Within DSH, Mg2HfZrN4 (magnesium hafnium zirconium nitride) in P2/m (biaxially strained by +1.2% in the (010) plane) is found to have a calculated Eg of 2.25 eV.
Within r2SCAN, Mg2CdZnS4 in I-42m is found to have a calculated Eg of 2.91 eV.
Within LDA, ordered Mg0.5Zn0.5O in P4/mmm (ε = +3% along [110], all other strain components zero) is found to have a calculated Eg of 1.57 eV. In experiments on Mg0.5Zn0.5O (alloy), the band gap is 4.5 eV (film, metastable solid solution).
Within HISS, Cl5Cs2ITh in I4mm is found to have a calculated Eg of 5.51 eV.